DFT results

According to r²SCAN, the (110) surface of Sc2CuAu3 [P4mm] (ending in Sc2CuAu3 over Sc2CuAu3) has an outward displacement of the outermost Sc atoms relative to the slab centre of 0.03 Å and an outward displacement of the outermost Cu atoms relative to the slab centre of -0.16 Å.

According to r²SCAN, a (010)-oriented wolframite-type InVO4 surface [P2/c, #13] (terminated by 2 O over V) has an outward displacement of the outermost O atoms relative to the slab centre of 0.08 Å.

At the r²SCAN level, the (100) surface of NaAlGe [P4/nmm] (ending in NaAlGe over NaAlGe) shows an outward displacement of the outermost Na atoms relative to the slab centre of 0.04 Å, an outward displacement of the outermost Al atoms relative to the slab centre of -0.16 Å and an outward displacement of the outermost Ge atoms relative to the slab centre of 0.00 Å.

According to r²SCAN, a (0001)-oriented Ba1 Hf1 O9 Si3 surface [P-6c2, #188] (terminated by half a layer of BaHf over 3 O) has an outward displacement of the outermost Ba atoms relative to the slab centre of 0.00 Å and an outward displacement of the outermost Hf atoms relative to the slab centre of -0.47 Å.

At the r²SCAN level, a (100) slab of MgZrPt2 intermetallic [Fm-3m, #225] (terminated by half a layer of Pt over MgZr) shows an outward displacement of the outermost Pt atoms relative to the slab centre of -0.22 Å.

At the r²SCAN level, the (10-10) surface of SrPdAs [P63/mmc] (ending in As (out of PdAs) over Pd (out of PdAs) and 2 Sr) shows an outward displacement of the outermost As atoms relative to the slab centre of -0.19 Å.

At the r2SCAN+rVV10 level, a (101) slab of barium strontium manganese selenide BaSrMnSe3 [Pnma, #62] (terminated by Mn over 3 Se) shows an outward displacement of the outermost Mn atoms relative to the slab centre of -0.36 Å.

At the r2SCAN+rVV10 level, the (111) surface of BaSrCa2Te4 [P2/m] (ending in BaSrCa2Te4 over BaSrCa2Te4) shows an outward displacement of the outermost Ca atoms relative to the slab centre of -0.17 Å, an outward displacement of the outermost Ba atoms relative to the slab centre of 0.10 Å and an outward displacement of the outermost Sr atoms relative to the slab centre of -0.11 Å.

According to r2SCAN+rVV10, a (10-1)-oriented C20H44Li2N4 surface [P-1, #2] (terminated by H (out of C2H3) over H, H, CH, H, H, C2H2 (out of C2H3) and H) has an outward displacement of the outermost H atoms relative to the slab centre of 0.06 Å.

According to r²SCAN, a (11-1)-oriented Na4P4O8N4H4·2H2O surface [C2/c, #15] (terminated by H (out of PONH3) over OH (out of NaO2NH2), H (out of NaO2H), O, NaO2 (out of NaO2H), NaONH (out of NaO2NH2), PH, Na, PONH2 (out of PONH3) and NaPO) has an outward displacement of the outermost H atoms relative to the slab centre of 0.20 Å.

According to r²SCAN, a (0001) slab of hafnium tantalum carbide Hf4TaC5 [R-3m, #166] (terminated by half a layer of Ta over C) has an outward displacement of the outermost Ta atoms relative to the slab centre of -0.30 Å.

According to r²SCAN, the (101) surface of Ti2Rh [I4/mmm] (ending in Ti over Rh) has an outward displacement of the outermost Ti atoms relative to the slab centre of -0.08 Å.

At the r2SCAN+U+rVV10 level, the (110) surface of Cs3CoCl5 [I4/mcm] (ending in half a plane of Cs2Cl2 over Cs) shows an outward displacement of the outermost Cl atoms relative to the slab centre of 0.09 Å and an outward displacement of the outermost Cs atoms relative to the slab centre of -0.28 Å.

According to r2SCAN+rVV10, a (001) slab of gallium tin selenide Ga2SnSe4 [Cccm, #66] (terminated by half a layer of Sn over Se) has an outward displacement of the outermost Sn atoms relative to the slab centre of -0.58 Å.

According to r²SCAN, the (101) surface of HfGeO4 [I41/a] (ending in O over Ge) has an outward displacement of the outermost O atoms relative to the slab centre of 0.05 Å.

According to r2SCAN+rVV10, a (0001) slab of palladium platinum selenide PdPt3Se8 [R-3m, #166] (terminated by 4 Se over PdPt3) has an outward displacement of the outermost Se atoms relative to the slab centre of 0.01 Å.

At the r²SCAN level, a (0001)-oriented hexagonal MnAs surface (terminated by half a layer of Mn over As) shows an outward displacement of the outermost Mn atoms relative to the slab centre of -0.22 Å.

According to r2SCAN+rVV10, the (101) surface of AgMg2AlSe4 [I-42m] (ending in half a plane of Ag over Se) has an outward displacement of the outermost Ag atoms relative to the slab centre of -1.04 Å.

According to r²SCAN, a (101) slab of silver bismuth fluoride AgBiF4 [P4/mmm, #123] (terminated by F over F and AgBi) has an outward displacement of the outermost F atoms relative to the slab centre of -0.23 Å.

According to r²SCAN, a (10-10) slab of Mg2NbRh3 intermetallic [P-3m1, #164] (terminated by MgRh over NbRh) has an outward displacement of the outermost Mg atoms relative to the slab centre of 0.09 Å and an outward displacement of the outermost Rh atoms relative to the slab centre of -0.22 Å.

According to r²SCAN, a (001) slab of lanthanum cobalt arsenide LaCo2As2 [I4/mmm, #139] (terminated by half a layer of La over As) has an outward displacement of the outermost La atoms relative to the slab centre of -0.43 Å.

According to r²SCAN, the (011) surface of SrAg2 [Imma] (ending in SrAg over Ag) has an outward displacement of the outermost Ag atoms relative to the slab centre of -0.20 Å and an outward displacement of the outermost Sr atoms relative to the slab centre of 0.00 Å.

According to r²SCAN, a (100) slab of Ni3Sn2 intermetallic [Pnma, #62] (terminated by Sn over NiSn) has an outward displacement of the outermost Sn atoms relative to the slab centre of -0.01 Å.

At the r²SCAN level, a (100)-oriented Pt1 S3 Se2 Y6 surface [C2/m, #12] (terminated by Y2SeS over Y2PtS) shows an outward displacement of the outermost Y atoms relative to the slab centre of -0.15 Å, an outward displacement of the outermost Se atoms relative to the slab centre of 0.23 Å and an outward displacement of the outermost S atoms relative to the slab centre of 0.07 Å.